Relaxed structures from a DFT study of the Al vacancy at the As core of the 90° Shockley partial in AlAs (F-43m)

They can include metastable forms and reference structures, such as a clean host or a free molecule. Learned potentials proposed many of the starting structures, and made any amorphous part.

The defect in the dipole's cell (Al287As288, charge -3), relaxed in r2SCAN:
575
Lattice="19.6482 -19.728 0.0167 22.0094 19.728 -0.0284 0 0 16.0645" pbc="T T T"
Al 22.729 -16.02 0.012
As 15.675 -13.559 0.01
As 22.633 -13.559 0.008
Al 17.999 -12.736 0.01
As 10.996 -10.252 0.022
As 17.975 -10.274 0.008
Al 20.298 -9.452 0.007
As 20.335 -6.997 0.008
As 27.227 -6.994 0.006
Al 22.655 -6.162 0.006
Al 29.526 -6.171 0.027
Al 8.609 -6.122 0.017
As 8.516 -3.664 0.018
As 22.772 -3.723 0.005
As 29.565 -3.725 0.035
Al 3.809 -2.862 0.009
Al 18.217 -2.869 0.003
Al 25.068 -2.786 0.002
As 18.585 -0.429 -0.004
Al 1.095 0.418 0.013
Al 7.929 0.405 0.038
As 28.291 2.68 -0.007
As 35.461 2.835 0.01
As 21.219 2.865 0
Al 23.575 3.678 0.002
Al 37.778 3.704 -0.014
Al 16.7 3.751 0.002
As 30.671 6.137 0.034
As 16.761 6.195 0.008
As 23.654 6.156 0.004
Al 19.063 6.994 0.003
Al 25.99 6.975 0.009
Al 32.984 6.981 0.004
As 12.153 9.424 -0.01
As 19.071 9.449 0.006
As 26.003 9.451 0.002
Al 14.455 10.221 0.028
Al 21.373 10.275 -0.002
Al 28.328 10.278 0.011
As 21.322 12.739 -0.009
As 28.298 12.749 -0.006
Al 16.711 13.486 -0.004
Al 23.629 13.566 -0.012
As 23.508 16.027 -0.025
Al 18.87 16.83 -0.024
As 3.433 -0.414 0.071
Al 30.519 3.639 0.097
As 14.423 12.664 0.071
Al 31.872 -3.002 0.217
Al 13.981 0.614 0.252
As 32.413 -0.595 0.715
Al 11.656 0.607 1.36
As 34.728 -0.611 1.738
As 28.696 -0.34 1.698
As 12.258 -3.573 1.86
Al 24.405 0.365 1.861
As 10.972 2.933 1.922
Al 27.148 3.643 1.903
As 16.972 -16.843 2.01
Al 19.283 -16.014 2.017
As 19.173 -13.557 2.016
As 26.066 -13.523 1.991
Al 14.464 -12.768 2.019
Al 21.484 -12.732 2.015
As 14.473 -10.281 2.014
As 21.454 -10.276 2.012
As 28.336 -10.274 1.997
Al 30.65 -9.511 2.01
Al 9.826 -9.398 2.033
Al 16.809 -9.449 2.018
Al 23.762 -9.436 2.013
As 30.634 -7.083 2.013
As 16.854 -6.98 2.023
As 23.797 -6.987 2.011
As 9.841 -6.9 2.024
Al 19.195 -6.16 2.017
Al 12.191 -6.058 1.954
Al 26.106 -6.142 2.008
As 5.028 -3.667 2.026
As 19.325 -3.701 2.025
As 26.205 -3.702 1.984
Al 35.122 -3.035 2.005
Al 21.672 -2.857 2.003
Al 14.706 -2.815 1.988
Al 28.492 -2.76 2.016
As 22.013 -0.415 2.006
Al 17.555 0.403 2.036
Al 39.314 0.431 1.969
As 24.741 2.844 1.99
As 4.226 2.872 1.999
As 17.78 2.865 2.01
Al 34.139 3.565 2.014
Al 20.094 3.69 2.008
Al 6.49 3.759 1.964
Al 13.241 3.794 1.973
As 27.147 6.142 2.017
As 34.144 6.077 2
As 13.299 6.23 2.006
As 20.19 6.156 2.011
Al 8.716 7.018 1.958
Al 15.611 6.984 2.015
Al 22.508 6.984 2.007
Al 29.483 6.957 2.036
As 15.614 9.428 2.03
As 22.527 9.454 2.008
As 29.516 9.455 2.021
Al 17.91 10.249 2.014
Al 24.845 10.285 2.008
As 17.865 12.704 2.012
As 24.809 12.755 2
Al 20.153 13.545 2
Al 27.13 13.595 2.004
As 20.033 16.005 1.984
Al 22.318 16.849 1.982
As 21.986 19.305 1.985
Al 32.92 -6.293 2.117
Al 7.355 -2.789 2.06
As 15.274 -0.421 2.066
Al 4.641 0.426 2.054
As 31.736 2.761 2.121
As 32.871 -3.862 2.249
As 7.021 -0.34 2.179
Al 30.895 0.387 2.407
As 11.797 -0.386 3.679
Al 27.753 0.358 3.786
Al 11.203 -2.757 3.93
As 38.106 -0.422 3.915
Al 35.712 0.411 3.861
As 20.44 -16.85 4.023
Al 22.741 -16.022 4.027
As 15.674 -13.568 4.021
As 22.63 -13.566 4.022
Al 17.999 -12.741 4.022
Al 24.929 -12.737 4.016
As 10.99 -10.276 4.034
As 17.98 -10.278 4.021
As 24.886 -10.289 4.017
Al 20.303 -9.451 4.019
Al 27.19 -9.483 4.009
Al 13.311 -9.403 4.013
As 27.183 -7.052 4.014
As 20.347 -6.994 4.019
As 13.336 -6.91 3.995
Al 29.494 -6.312 4.02
Al 22.666 -6.152 4.013
Al 15.697 -6.123 4.028
Al 8.682 -6.005 4.035
As 29.461 -3.904 3.979
As 36.273 -3.771 4.033
As 15.8 -3.656 4.04
As 22.794 -3.701 4.011
As 8.712 -3.486 4.04
Al 3.789 -2.872 4.024
Al 18.189 -2.853 4.029
Al 25.123 -2.863 3.985
As 3.44 -0.419 4.017
As 25.409 -0.417 3.968
Al 1.118 0.423 3.998
Al 14.097 0.391 4.041
Al 20.925 0.414 4.031
As 28.213 2.822 4.019
As 14.33 2.864 3.967
As 21.229 2.87 4.016
As 35.44 2.857 3.994
As 7.565 3.016 3.998
Al 16.635 3.68 4.008
Al 23.581 3.682 3.978
Al 37.776 3.695 3.982
Al 9.868 3.787 3.951
As 16.729 6.141 4.02
As 9.859 6.231 3.961
As 23.661 6.161 4.012
Al 12.158 7.018 4.009
Al 19.037 6.963 4.015
Al 25.993 6.992 4.007
Al 32.978 6.952 4.011
As 19.058 9.424 4.017
As 12.149 9.453 4.016
As 26.024 9.475 4.016
Al 14.464 10.209 4.043
Al 21.361 10.26 4.015
Al 28.354 10.32 4.019
As 21.315 12.725 4.008
As 28.359 12.813 4.008
Al 16.713 13.501 4.026
Al 23.619 13.556 4.005
As 23.494 16.016 3.992
Al 18.868 16.852 3.979
As 18.575 -0.413 4.091
Al 30.604 3.6 4.118
As 30.646 6.101 4.071
As 14.443 12.643 4.08
Al 31.666 -3.029 4.252
Al 8.045 0.616 4.273
As 31.161 -0.614 4.767
Al 10.368 0.604 5.384
As 28.867 -0.612 5.764
As 34.805 -0.48 5.912
Al 39.288 0.419 5.932
As 10.982 2.938 5.938
As 16.952 -16.852 6.021
Al 19.271 -16.025 6.029
As 19.164 -13.565 6.032
As 26.064 -13.523 6.039
Al 14.504 -12.726 6.029
Al 21.478 -12.741 6.032
As 14.491 -10.252 6.019
As 21.445 -10.283 6.03
As 28.339 -10.275 6.019
Al 30.648 -9.495 6.043
Al 9.826 -9.406 6.04
Al 16.825 -9.439 6.027
Al 23.754 -9.45 6.023
As 30.635 -7.062 6.049
As 16.871 -6.977 6.023
As 23.778 -7.001 6.027
As 9.839 -6.909 6.039
Al 19.209 -6.157 6.027
Al 26.091 -6.199 6.024
Al 12.188 -6.061 6.023
As 26.159 -3.756 6.02
As 5.004 -3.699 6.024
As 19.347 -3.702 6.025
As 12.248 -3.572 6.025
Al 28.474 -3.029 5.994
Al 21.694 -2.862 6.021
Al 35.111 -2.943 6.023
Al 7.318 -2.807 6.03
As 22.049 -0.417 6.033
Al 24.384 0.427 5.994
As 4.216 2.877 6.025
As 17.756 2.863 6.024
As 24.693 2.883 6.022
Al 13.273 3.726 5.983
Al 20.082 3.683 6.017
Al 27.058 3.683 6
Al 34.26 3.685 6.043
Al 6.49 3.758 6.031
As 13.293 6.179 6.003
As 20.181 6.151 6.025
As 27.136 6.161 6.029
As 34.193 6.157 6.021
Al 8.718 7.012 5.981
Al 15.6 6.966 6.029
Al 22.501 6.973 6.018
As 15.611 9.412 6.047
As 22.522 9.443 6.022
As 29.51 9.463 6.033
Al 17.91 10.234 6.025
Al 24.84 10.272 6.021
As 17.874 12.686 6.022
As 24.798 12.739 6.013
Al 20.155 13.549 6.013
Al 27.118 13.571 6.01
As 20.033 16.014 5.991
Al 22.32 16.857 5.996
As 21.997 19.317 5.973
Al 32.936 -6.296 6.1
Al 14.666 -2.794 6.067
As 6.746 -0.407 6.104
Al 4.473 0.415 6.063
Al 17.387 0.415 6.082
Al 29.476 6.974 6.054
As 32.898 -3.861 6.169
As 14.994 -0.348 6.191
As 31.939 2.829 6.156
Al 32.569 0.436 6.448
As 10.219 -0.404 7.683
Al 10.836 -2.785 7.938
Al 27.961 0.406 7.918
Al 35.945 0.392 7.882
As 20.43 -16.852 8.04
Al 22.729 -16.021 8.044
As 15.677 -13.558 8.042
As 22.633 -13.56 8.04
Al 18.002 -12.733 8.043
Al 24.923 -12.695 8.033
As 17.979 -10.268 8.04
As 24.899 -10.248 8.034
Al 13.322 -9.428 8.032
Al 20.304 -9.445 8.04
Al 27.211 -9.446 8.028
As 13.368 -6.952 8.01
As 20.346 -6.984 8.041
As 27.229 -6.998 8.038
Al 22.67 -6.151 8.039
Al 8.608 -6.125 8.05
Al 15.721 -6.146 8.034
As 36.272 -3.799 8.011
As 15.857 -3.69 8.031
As 22.802 -3.692 8.038
Al 3.808 -2.862 8.042
Al 18.225 -2.868 8.039
Al 25.136 -2.858 8.031
As 18.597 -0.426 8.034
As 25.567 -0.414 7.965
As 38.257 -0.435 7.972
Al 1.093 0.418 8.044
Al 20.931 0.415 8.029
As 35.47 2.83 8.037
As 7.629 2.88 8.012
As 21.212 2.872 8.034
As 28.247 2.857 8.009
As 14.41 3.015 8.018
Al 23.553 3.696 8.035
Al 37.788 3.705 8.016
Al 9.886 3.769 7.953
Al 16.7 3.754 8.035
As 9.855 6.211 7.984
As 16.76 6.197 8.041
As 23.646 6.164 8.037
Al 12.163 6.985 8.013
Al 19.061 6.996 8.036
Al 25.98 6.974 8.042
Al 32.983 6.965 8.034
As 12.153 9.423 8.023
As 26.002 9.447 8.035
As 19.069 9.451 8.039
Al 21.372 10.274 8.03
Al 28.328 10.274 8.044
As 21.321 12.738 8.024
As 28.297 12.745 8.027
Al 16.715 13.482 8.024
Al 23.627 13.567 8.021
As 23.507 16.028 8.007
Al 18.875 16.828 8.003
As 10.988 -10.266 8.054
Al 29.539 -6.207 8.056
As 8.514 -3.667 8.051
As 29.597 -3.748 8.051
As 3.432 -0.414 8.103
Al 7.929 0.405 8.071
Al 30.635 3.624 8.12
As 30.65 6.116 8.065
Al 14.459 10.211 8.055
As 14.43 12.652 8.092
Al 31.914 -3.024 8.237
Al 13.978 0.616 8.285
As 32.477 -0.618 8.724
Al 11.653 0.608 9.393
As 34.768 -0.619 9.78
As 12.258 -3.574 9.891
As 16.973 -16.843 10.044
Al 19.284 -16.014 10.049
As 19.173 -13.556 10.048
As 26.066 -13.523 10.024
Al 21.485 -12.732 10.047
As 14.476 -10.278 10.047
As 21.455 -10.274 10.045
As 28.336 -10.274 10.033
Al 30.651 -9.515 10.045
Al 23.763 -9.437 10.046
As 23.796 -6.985 10.046
Al 26.108 -6.164 10.046
Al 12.191 -6.06 9.986
As 26.206 -3.71 10.047
Al 35.144 -3.05 10.038
Al 14.706 -2.815 10.019
As 28.838 -0.458 9.997
As 22.056 -0.409 10.036
Al 24.435 0.414 10.02
Al 39.311 0.431 10
As 4.225 2.872 10.032
As 10.971 2.934 9.954
As 17.78 2.868 10.043
As 24.713 2.872 10.039
Al 34.178 3.577 10.048
Al 6.489 3.759 9.996
Al 13.24 3.796 10.005
As 27.147 6.14 10.048
As 34.147 6.082 10.035
As 13.298 6.231 10.04
As 20.187 6.16 10.045
Al 8.716 7.017 9.991
Al 15.61 6.985 10.049
As 22.526 9.454 10.042
Al 17.909 10.25 10.048
Al 24.843 10.284 10.042
As 17.863 12.705 10.046
As 24.808 12.754 10.032
Al 20.152 13.544 10.033
Al 27.129 13.594 10.036
As 20.031 16.005 10.016
Al 22.316 16.849 10.014
As 21.983 19.305 10.016
Al 14.47 -12.764 10.052
Al 9.826 -9.403 10.068
Al 16.813 -9.446 10.051
As 30.636 -7.086 10.055
As 16.861 -6.976 10.055
As 9.84 -6.905 10.055
Al 32.933 -6.321 10.141
Al 19.203 -6.155 10.052
As 5.026 -3.668 10.058
As 19.344 -3.694 10.057
Al 21.696 -2.855 10.052
Al 28.522 -2.915 10.066
Al 7.353 -2.79 10.092
As 15.273 -0.42 10.096
Al 4.639 0.426 10.087
Al 17.554 0.406 10.068
Al 20.093 3.696 10.051
Al 27.09 3.655 10.067
Al 29.489 6.95 10.087
Al 22.504 6.984 10.051
As 15.612 9.429 10.064
As 29.515 9.446 10.053
As 7.02 -0.34 10.212
As 31.761 2.786 10.173
As 32.898 -3.897 10.26
Al 31.091 0.398 10.453
As 11.795 -0.386 11.709
Al 35.723 0.409 11.922
Al 24.929 -12.735 12.049
Al 27.19 -9.478 12.045
Al 13.312 -9.403 12.047
As 13.337 -6.91 12.026
Al 11.202 -2.757 11.961
As 3.438 -0.418 12.049
As 38.112 -0.424 11.95
Al 1.116 0.423 12.031
As 14.33 2.864 11.999
As 35.444 2.856 12.037
As 7.565 3.015 12.03
Al 16.634 3.682 12.043
Al 37.779 3.695 12.017
Al 9.868 3.788 11.983
As 9.859 6.232 11.994
Al 12.158 7.02 12.043
As 26.025 9.471 12.044
Al 21.36 10.261 12.05
As 21.313 12.725 12.041
As 28.359 12.811 12.038
Al 23.618 13.556 12.038
As 23.492 16.017 12.024
Al 18.868 16.85 12.015
As 20.44 -16.85 12.056
Al 22.741 -16.021 12.06
As 15.676 -13.567 12.054
As 22.63 -13.565 12.055
Al 18.001 -12.739 12.055
As 10.991 -10.276 12.067
As 17.983 -10.276 12.053
As 24.888 -10.286 12.051
Al 20.306 -9.449 12.054
As 20.353 -6.99 12.054
As 27.186 -7.045 12.056
Al 29.496 -6.304 12.065
Al 15.698 -6.122 12.06
Al 22.674 -6.147 12.057
Al 8.682 -6.006 12.066
As 29.481 -3.896 12.072
As 36.274 -3.773 12.077
As 15.802 -3.655 12.069
As 22.81 -3.695 12.056
As 8.712 -3.487 12.071
Al 3.787 -2.872 12.056
Al 18.191 -2.852 12.058
Al 25.144 -2.856 12.077
As 18.582 -0.412 12.113
As 25.462 -0.411 12.068
Al 14.096 0.391 12.071
Al 20.936 0.414 12.071
Al 27.823 0.355 12.093
As 28.219 2.828 12.096
As 21.232 2.87 12.052
Al 23.585 3.679 12.079
As 16.728 6.144 12.055
As 30.648 6.101 12.116
As 23.663 6.158 12.051
Al 19.037 6.965 12.053
Al 25.996 6.986 12.062
Al 32.98 6.952 12.054
As 19.056 9.425 12.051
As 12.148 9.454 12.053
Al 14.463 10.209 12.08
Al 28.354 10.318 12.054
As 14.441 12.642 12.121
Al 16.713 13.5 12.062
Al 30.609 3.599 12.194
Al 31.715 -3.058 12.253
Al 8.045 0.615 12.305
As 31.266 -0.663 12.69
Al 10.368 0.605 13.415
As 29.15 -0.468 13.977
As 34.814 -0.475 13.971
Al 39.287 0.419 13.971
As 10.982 2.938 13.97
Al 13.272 3.726 14.016
As 13.293 6.178 14.036
Al 8.718 7.014 14.014
As 24.799 12.738 14.043
Al 20.153 13.55 14.047
Al 27.118 13.572 14.042
As 20.031 16.015 14.028
Al 22.318 16.857 14.031
As 21.997 19.317 14.007
As 16.95 -16.852 14.057
Al 19.269 -16.025 14.062
As 19.165 -13.563 14.065
As 26.064 -13.522 14.071
Al 14.501 -12.729 14.062
Al 21.48 -12.738 14.064
As 14.49 -10.254 14.051
As 21.45 -10.279 14.063
As 28.338 -10.272 14.053
Al 30.646 -9.486 14.079
Al 9.826 -9.402 14.074
Al 16.823 -9.44 14.059
Al 23.759 -9.438 14.056
As 30.632 -7.054 14.093
As 16.868 -6.979 14.054
As 23.794 -6.989 14.063
As 9.84 -6.905 14.07
Al 32.932 -6.284 14.14
Al 19.206 -6.159 14.059
Al 26.106 -6.151 14.065
Al 12.188 -6.059 14.055
As 5.004 -3.698 14.055
As 19.338 -3.705 14.053
As 26.201 -3.713 14.091
As 12.248 -3.57 14.055
Al 21.684 -2.86 14.064
Al 35.106 -2.936 14.066
Al 7.319 -2.806 14.062
Al 14.666 -2.793 14.097
Al 28.507 -2.85 14.054
As 6.746 -0.407 14.136
As 22.046 -0.422 14.058
Al 4.473 0.416 14.095
Al 17.387 0.414 14.108
As 4.216 2.878 14.057
As 17.756 2.862 14.055
As 24.73 2.851 14.074
Al 20.084 3.68 14.057
Al 34.237 3.677 14.082
Al 6.49 3.759 14.063
As 20.184 6.149 14.058
As 27.141 6.151 14.064
As 34.193 6.155 14.058
Al 15.599 6.969 14.065
Al 22.505 6.972 14.06
Al 29.472 6.978 14.105
As 15.61 9.416 14.085
As 22.523 9.443 14.054
As 29.512 9.468 14.065
Al 17.909 10.235 14.061
Al 24.842 10.271 14.053
As 17.872 12.687 14.059
As 32.893 -3.853 14.219
As 14.994 -0.348 14.219
Al 24.412 0.373 14.155
As 31.923 2.826 14.215
Al 27.123 3.654 14.176
Al 32.545 0.423 14.453
As 10.22 -0.402 15.716
Al 35.944 0.399 15.93
As 13.369 -6.948 16.042
Al 10.837 -2.783 15.97
As 25.655 -0.456 16.031
As 38.256 -0.433 16.012
As 7.629 2.881 16.044
Al 9.886 3.769 15.985
As 9.856 6.212 16.016
Al 12.163 6.987 16.045
As 20.43 -16.852 16.072
Al 24.923 -12.693 16.065
As 24.899 -10.247 16.066
Al 13.325 -9.422 16.064
Al 27.209 -9.437 16.059
Al 15.719 -6.145 16.065
As 36.267 -3.795 16.053
As 15.852 -3.69 16.062
Al 20.92 0.406 16.052
As 14.41 3.013 16.05
